{"compound": "amorphous mixed oxide of indium, gallium and zinc in the atomic proportions 1:3:6", "system": "Zn atom (neighbours O at 1.95, 1.97 and 2.12 Å; H at 1.57 Å; nearest metal Zn at 2.79 Å; 1.57 Å from the defect) at interstitial H (charge -1; as H on metal; nearest metals Zn at 1.6 Å, Zn at 1.9 Å, Zn at 2.7 Å, Ga at 2.9 Å and Zn at 3.3 Å)", "method": "r2SCAN ΔSCF", "remark": "not checked against measurements; a learned potential made the glass; usually not the lowest form at this charge; includes a lasting rearrangement of the glass; without the cell's charged background, about 0.2 eV higher per unit of positive charge", "Zn 2p core-level shift (CLS) from the mean Zn binding energy in the pristine film [eV]": 0.10}
{"compound": "amorphous indium zinc oxide with an atomic In:Zn ratio of 1:2", "system": "Zn atom (with a share of the trapped electrons; neighbours O at 1.95, 2.01 and 2.05 Å; nearest metal In at 2.56 Å; 4.64 Å from the defect) at interstitial H (charge -1; as a hydroxyl; nearest metals Zn at 2.5 Å, Zn at 2.7 Å, In at 2.8 Å, Zn at 2.8 Å and In at 3.1 Å)", "method": "LAK ΔSCF on r2SCAN geometries", "remark": "not checked against measurements; a learned potential made the glass; it may ionize in a larger cell; metals trap two of the electrons, and in HSE06 such forms are almost never as stable as charge +1; includes a lasting rearrangement of the glass; without the cell's charged background, about 0.2 eV higher per unit of positive charge", "Zn 2p core-level shift (CLS) from the mean Zn binding energy in the pristine film [eV]": 0.05}
{"compound": "amorphous gallium zinc oxide with an atomic Ga:Zn ratio of 1:2", "system": "Zn atom (neighbours O at 1.85, 1.90 and 1.95 Å; nearest metal Zn at 2.87 Å; 2.6 Å from the defect) at an O vacancy (charge +2; the missing O was bonded to 2 Ga and 2 Zn; nearest metals Zn at 2.1 Å, Ga at 2.2 Å, Ga at 2.5 Å, Zn at 2.6 Å and Zn at 3.1 Å)", "method": "HSE06 ΔSCF on r2SCAN geometries", "remark": "not checked against measurements; a learned potential made the glass; includes a lasting rearrangement of the glass; without the cell's charged background, about 0.2 eV higher per unit of positive charge", "Zn 2p core-level shift (CLS) from the mean Zn binding energy in the pristine film [eV]": 0.72}
{"compound": "amorphous mixed oxide of indium, gallium and zinc in the atomic proportions 2:3:1", "system": "Zn atom (neighbours O at 1.96, 2.03, 2.03 and 2.09 Å; nearest metal Zn at 2.71 Å; 3.99 Å from the defect) at an O vacancy (charge +2; the missing O was bonded to 1 In and 2 Ga; nearest metals In at 2.0 Å, Ga at 2.3 Å, Ga at 2.5 Å, Ga at 3.5 Å and Ga at 3.7 Å)", "method": "r2SCAN ΔSCF", "remark": "not checked against measurements; a learned potential made the glass; includes a lasting rearrangement of the glass; without the cell's charged background, about 0.2 eV higher per unit of positive charge", "Zn 2p core-level shift (CLS) from the mean Zn binding energy in the pristine film [eV]": 0.90}
{"compound": "amorphous gallium zinc oxide with an atomic Ga:Zn ratio of 1:5", "system": "Zn atom (with a share of the trapped electrons; neighbours O at 1.99, 2.03 and 2.13 Å; nearest metal Ga at 2.47 Å; 2.48 Å from the defect) at interstitial H (charge -1; as a hydroxyl; nearest metals Zn at 2.4 Å, Ga at 2.4 Å, Zn at 2.5 Å, Zn at 2.7 Å and Zn at 2.7 Å)", "method": "LAK ΔSCF on r2SCAN geometries", "remark": "not checked against measurements; a learned potential made the glass; metals trap two of the electrons, and in HSE06 such forms are almost never as stable as charge +1; includes a lasting rearrangement of the glass; without the cell's charged background, about 0.2 eV higher per unit of positive charge", "Zn 2p core-level shift (CLS) from the mean Zn binding energy in the pristine film [eV]": 0.06}
{"compound": "amorphous InGaZnO4 of low density (5.24 g/cm³)", "system": "Zn atom (neighbours O at 1.93 and 1.96 Å; H at 1.62 Å; nearest metal Ga at 2.65 Å; 1.59 Å from the defect) at an O vacancy with one H 2.4 Å away (charge -1; as H on metal; the missing O was bonded to 1 Ga and 2 Zn; the metals nearest to the vacant site are Zn at 1.5 Å, Ga at 1.6 Å, Zn at 1.6 Å, Zn at 3.5 Å and Ga at 3.6 Å)", "method": "LAK ΔSCF on r2SCAN geometries", "remark": "not checked against measurements; a learned potential made the glass; metals trap two of the electrons, and in HSE06 such forms are almost never as stable as charge +1; without the cell's charged background, about 0.2 eV higher per unit of positive charge", "Zn 2p core-level shift (CLS) from the mean Zn binding energy in the pristine film [eV]": -0.30}
{"compound": "amorphous indium zinc oxide with an atomic In:Zn ratio of 1:5", "system": "Zn atom (with a share of the trapped electrons; neighbours O at 1.93, 2.00 and 2.05 Å; nearest metal Zn at 2.43 Å; 4.16 Å from the defect) at interstitial H (charge -1; as a hydroxyl; nearest metals Zn at 2.4 Å, Zn at 2.4 Å, Zn at 2.5 Å, Zn at 2.6 Å and Zn at 2.6 Å)", "method": "HSE06 ΔSCF on r2SCAN geometries", "remark": "not checked against measurements; a learned potential made the glass; it may ionize in a larger cell; metals trap two of the electrons, and in HSE06 such forms are almost never as stable as charge +1; includes a lasting rearrangement of the glass; without the cell's charged background, about 0.2 eV higher per unit of positive charge", "Zn 2p core-level shift (CLS) from the mean Zn binding energy in the pristine film [eV]": -0.28}
{"compound": "amorphous mixed oxide of indium, gallium and zinc in the atomic proportions 1:4:1", "system": "Zn atom (neighbours O at 2.00, 2.01 and 2.06 Å; H at 1.64 Å; nearest metal Ga at 2.74 Å; 1.64 Å from the defect) at interstitial H (charge -1; as H on metal; nearest metals Zn at 1.6 Å, Ga at 1.8 Å, Ga at 2.4 Å, Ga at 2.8 Å and Ga at 2.9 Å)", "method": "HSE06 ΔSCF on r2SCAN geometries", "remark": "not checked against measurements; a learned potential made the glass; usually not the lowest form at this charge; includes a lasting rearrangement of the glass; without the cell's charged background, about 0.2 eV higher per unit of positive charge", "Zn 2p core-level shift (CLS) from the mean Zn binding energy in the pristine film [eV]": 0.53}
{"compound": "zinc-blende ZnS", "system": "V_S–V_S center, charge +2, atom: Zn with 3 S at 2.23 to 2.26 Å, 2.9 Å from the defect", "method": "HSE06 ΔSCF on r2SCAN geometries", "remark": "such values missed their lab check, which had only other elements", "Zn 2p core-level shift relative to the perfect crystal [eV]": 1.45}
{"compound": "amorphous In-Zn oxide (In:Zn = 1:3)", "system": "Zn atom (neighbours O at 1.83, 1.85 and 1.88 Å; nearest metal Zn at 2.79 Å; 2.27 Å from the defect) at an O vacancy (charge +2; the missing O was bonded to 2 In and 2 Zn; nearest metals Zn at 2.3 Å, Zn at 2.4 Å, In at 2.5 Å, In at 2.6 Å and Zn at 2.9 Å)", "method": "r2SCAN ΔSCF", "remark": "not checked against measurements; a learned potential made the glass; without the cell's charged background, about 0.2 eV higher per unit of positive charge", "Zn 2p core-level shift (CLS) from the mean Zn binding energy in the pristine film [eV]": 0.78}
{"compound": "amorphous indium zinc oxide with an atomic In:Zn ratio of 2:1", "system": "Zn atom (neighbours O at 1.94, 1.96, 2.00 and 2.03 Å; nearest metal Zn at 2.74 Å), melt-quench model no. 8, without defects", "method": "HSE06 ΔSCF on r2SCAN geometries", "remark": "not checked against measurements; a learned potential made the glass", "Zn 2p core-level shift (CLS) from the mean Zn binding energy in the pristine film [eV]": -0.50}
{"compound": "amorphous In-Ga-Zn oxide (In:Ga:Zn = 5:1:6)", "system": "Zn atom (neighbours O at 1.86, 1.92, 1.98 and 2.29 Å; nearest metal Zn at 2.70 Å; 2.68 Å from the defect) at an O vacancy (charge +2; the missing O was bonded to 1 In and 2 Zn; nearest metals In at 2.2 Å, Zn at 2.7 Å, Zn at 2.8 Å, Zn at 2.8 Å and Zn at 3.0 Å)", "method": "LAK ΔSCF on r2SCAN geometries", "remark": "not checked against measurements; a learned potential made the glass; includes a lasting rearrangement of the glass; without the cell's charged background, about 0.2 eV higher per unit of positive charge", "Zn 2p core-level shift (CLS) from the mean Zn binding energy in the pristine film [eV]": 0.47}
{"compound": "amorphous indium zinc oxide with an atomic In:Zn ratio of 1:1", "system": "Zn atom (neighbours O at 1.93, 1.97 and 2.06 Å; H at 1.70 Å; nearest metal Zn at 2.79 Å; 1.7 Å from the defect) at an O vacancy holding two H (charge +2; as one H on metal and a hydroxyl; the missing O was bonded to 2 In and 2 Zn; nearest metals Zn at 1.9 Å, In at 2.1 Å, Zn at 2.6 Å, In at 3.0 Å and In at 3.6 Å)", "method": "LAK ΔSCF on r2SCAN geometries", "remark": "not checked against measurements; a learned potential made the glass; without the cell's charged background, about 0.2 eV higher per unit of positive charge", "Zn 2p core-level shift (CLS) from the mean Zn binding energy in the pristine film [eV]": 0.21}
{"compound": "amorphous mixed oxide of indium, gallium and zinc in the atomic proportions 2:1:2", "system": "Zn atom (neighbours O at 1.90, 2.01 and 2.03 Å; H at 1.57 Å; nearest metal Zn at 2.79 Å; 1.57 Å from the defect) at an O vacancy with one H 3.2 Å away (charge -1; as H on metal; the missing O was bonded to 1 In, 1 Ga and 2 Zn; the metals nearest to the vacant site are Ga at 1.5 Å, In at 1.9 Å, Zn at 2.2 Å, In at 3.0 Å and In at 3.6 Å)", "method": "r2SCAN ΔSCF", "remark": "not checked against measurements; a learned potential made the glass; metals trap two of the electrons, and in HSE06 such forms are almost never as stable as charge +1; without the cell's charged background, about 0.2 eV higher per unit of positive charge", "Zn 2p core-level shift (CLS) from the mean Zn binding energy in the pristine film [eV]": 0.20}